Computed values

With DFT-r2SCAN, we obtain for the Rh_Os defect in tetragonal CsRb2OsO4 in I-4m2 (1/4 substitution) (remark: doubtful: the cells may differ in a second way, such as a distortion that only some of them made, so their differences needn't come from the stated change) a substitution energy of 1.2 eV.
With DFT-PBEsol, we obtain for Nb substituting for Zr in ScZrBi in I4/mmm (1 in 10) a substitution energy of 0.5 eV.